Crystal  Space group  Case  Theory  Remark  Result
tetragonal Ca1 O9 V4  P4/n  -  r2SCAN+U  the magnetic order is undecided  largest atom-resolved magnetic moment 0.70 Bohr magnetons; spontaneous magnetization 0.00 T; FM stabilisation energy against the most favourable competing order -3 meV per magnetic atom
triclinic Br1 Cd1 F15 Pd7  P1  -  r2SCAN0  -  enthalpy of formation -1.66 eV per atom
tetragonal ordered Zr₀.₂Ti₀.₈N  I4/m  H in an interstitial position (Hᵢ)  r2SCAN  -  Eb of one added H atom -2.14 eV; relaxation volume Ω_rel of an interstitial hydrogen atom 2.9 Å3; change in total magnetic moment of the cell on adding one H atom 0.00 Bohr magnetons
triclinic In1 La7 Ni8 O32  P1  -  r2SCAN+U  -  enthalpy of formation -1.78 eV per atom